Task: estimate the r2SCAN+rVV10 result for a full inhibitor layer of (dimethylamino)trimethylsilane (bound by SiMe3(NMe2) + H* → SiC3H9* + C2H7N) on hydroxylated monoclinic HfO2(-111), with 2.3 terminal OH and 2.3 bridging OH per nm² (1.31 nm² cell, 3.1 molecules per nm²).
Answer: highest occupied level of the slab relative to vacuum -6.24 eV and energy of the slab's lowest empty electronic level with the vacuum level at zero -1.64 eV